crystal	system	method	remark	segregation energy, E_seg, with respect to the most stable bulk site in Rh (negative for attraction) [eV]
Al diffusion along the coincidence interface of Rh(111) with Al-terminated α-Al2O3(0001)	3:1 coincidence cell, rotation angle 30°, Al2O3 strained by -2.2% and -2.2%	r²SCAN	this method missed its lab check; an idealized interface; the cell's two interfaces act on each other across the thin layer	-0.39
lateral Ti transport along the coincidence interface of the (111) face of Rh with the Si-terminated (111) face of 3C-SiC	4:3 coincidence cell, rotation angle 30°, SiC strained by 0.7% and 0.7%	r²SCAN	this method missed its lab check; an idealized interface	-0.11
intergranular diffusion of F along the Σ5 (210)[001] symmetrical tilt boundary in fcc Rh	-	r²SCAN	this method missed its lab check	-1.37
C diffusion along the coincidence interface of Rh(111) with bcc Ta(110)	matched at 6:5 surface cells, rotated by 19.5°, Ta strained by -0.4% and -2.4%	r²SCAN	this method missed its lab check; an idealized interface; metastable, as the host can rebuild around the defect; the defect probably lies lower away from the interface	-0.97
H interface diffusion at the Rh(111) ∥ β-Si3N4(0001) CSL interface	25:3 coincidence cell, rotation angle 30°, Si3N4 strained by 2% and 2%	GGA-PBEsol	the same calculation in r2SCAN missed its lab check; an idealized interface	-0.61